Simulation summary

HfNbC2 in R-3m by GGA-PBEsol → average DOS within approximately ±0.4 eV of the Fermi level 0.303 states/eV per atom
MgGa2P2 in P63/mmc by WC → average DOS within approximately ±0.4 eV of the Fermi level 0.083 states/eV per atom
HfVO4 in Pmc21 by GGA-PBEsol → average DOS within approximately ±0.4 eV of the Fermi level 0.229 states/eV per atom, degree of spin polarisation around EF 76.47 %, highest spin moment of any atom 1.002 Bohr magnetons
ordered Nb3Al0.5Ga0.5 in Pm-3 by LAK → average DOS within approximately ±0.4 eV of the Fermi level 1.143 states/eV per atom
NbSi3C4 in R3m, neutral Si-site vacancy (V(Si)) (site 1 of 3), 32-atom cell by rev-vdW-DF2 (remark: doubtful: the average over energy may be far from the value at the Fermi level itself, and can even change the other way) → average DOS within approximately ±0.4 eV of the Fermi level 0.331 states/eV per atom
Ta2WMoC4 in Amm2, neutral Ta-site vacancy (V(Ta)) (site 1 of 2), 24-atom cell by r2SCAN meta-GGA → average DOS within approximately ±0.4 eV of the Fermi level 0.390 states/eV per atom
PtSe2 (platinum(IV) selenide), Bi dopant on a Pt site (Bi(Pt)) in a sheet, 25% Bi by GFN1-xTB (tight binding) → average DOS within approximately ±0.4 eV of the Fermi level 0.366 states/eV per atom
NbWS2Se2 in P3m1 by GFN1-xTB (tight binding) → average DOS within approximately ±0.4 eV of the Fermi level 0.538 states/eV per atom
LuNi2B2C (lutetium nickel borocarbide) in I4/mmm, neutral B-site vacancy (V(B)), 30-atom cell by DFT-LDA → average DOS within approximately ±0.4 eV of the Fermi level 0.294 states/eV per atom
La5Pb3 in P63/mcm by r2SCAN meta-GGA → average DOS within approximately ±0.4 eV of the Fermi level 0.878 states/eV per atom
Al in Fm-3m by DFT-LDA → average DOS within approximately ±0.4 eV of the Fermi level 0.413 states/eV per atom
TiIr2NbO8 in Cmmm, F substituting for O (next to 2 Ir and 1 Ti), 1 in 16 by GGA-PBE → average DOS within approximately ±0.4 eV of the Fermi level 0.296 states/eV per atom